Calculations on a neutral magnesium antisite on the tin site in Mg₅Sn₂ (C2/c) (Mg-rich case, periodic cell with 28 atoms) with PET-MAD-S 1.6 (machine-learned potential) yield an E_form of 0.3 eV.